DFT results

r²SCAN predicts that WMoO6 (space group P1) has an average volume per atom of 13.5 Å³/atom. r2SCAN+U predicts that InFe4BaO7 (space group Imm2, No. 44) has a net magnetic moment μ of 0.00 μB/atom. r2SCAN+U predicts that FeLiCs2O4 (space group I-4, No. 82) has an average volume per atom of 17.9 Å³/atom. an optimally tuned hybrid (PBE-based, with a spin-orbit correction) gives BaPbSiO6Se (space group P1, No. 1) a calculated difference between the minimum direct gap and the fundamental gap with the optimally tuned hybrid functional of 0.29 eV. GGA-PBE predicts that Sc2Cu2Be15 (space group C2/m) has an average volume per atom of 9.9 Å³/atom. PBE+U linear response predicts that RhCuLa2O6 (space group R-3, No. 148) (transition: Curie) has a Curie-Weiss temperature from linear response of 264 K, a spin-wave bandwidth (linear response) of 431 meV and a linear-response spin-wave stiffness constant of 751 meV Å². HSE gives TaZnO3F (space group Amm2, No. 38) a calculated electronic band gap of 4.66 eV. r²SCAN predicts that ThMgCo4 (space group F-43m) has a crystallographic density D_x of 9.14 g/cm3, a cohesive energy of 4.43 eV/atom and a density of states at the Fermi level of 1.425 per eV per atom. r2SCAN+rVV10, harmonic gives Si2O5H2 (space group C2, No. 5) a min ω_opt(Γ) (r2SCAN, < 0 if imaginary) of 54 cm⁻¹, a largest vibrational wavenumber at the Brillouin-zone centre (r2SCAN, LO shift omitted) of 3313 cm⁻¹, a r2SCAN minimum phonon frequency ω_min over cell-doubling modes (< 0 if imaginary) of 28 cm⁻¹, a largest imaginary phonon frequency (r2SCAN, given as negative, 0 if none) of 0 cm⁻¹, a maximum phonon frequency (r2SCAN) of 3382 cm⁻¹ and a r²SCAN mean phonon frequency of 785 cm⁻¹. r2SCAN0 gives AlKSi3O8 (space group Cm, No. 8) an average volume per atom of 13.8 Å³/atom. r2SCAN+rVV10 gives NiNa2F4 (space group I4/mmm, No. 139) an average volume per atom of 12.5 Å³/atom. GGA-PBEsol predicts that Li3NbO4 (space group P-3m1) has a crystallographic density D_x of 3.13 g/cm3. r2SCANh predicts that LiLuS2 (space group I41/amd) has a net magnetic moment μ of 0.00 μB/atom. r²SCAN gives Sr2BaBN3 (space group P4/mmm, No. 123) a calculated electronic band gap of 0.37 eV. GGA-PBE gives MgNb2O4 (space group Pnnm) a formation enthalpy of -2.50 eV/atom. r2SCAN+rVV10 predicts that Cu2CdGeTe4 (space group I-42m) has a formation enthalpy of -0.20 eV/atom.